DFT results

scqubits run on beta-Sn, resistance: 4, gap: 0.67 finished: limiting temperature of the qubit = 0.48 K, common logarithm of the relaxation time in μs that quasiparticles allow at 0.5 K = 1.7